First-principles data

ordered Na₃BSe₂.₅S₀.₅ (space group No. 1) by r2SCAN => mixing enthalpy with respect to C2/c Na₃BS₃ and C2/c Na₃BSe₃ 0.573 meV per atom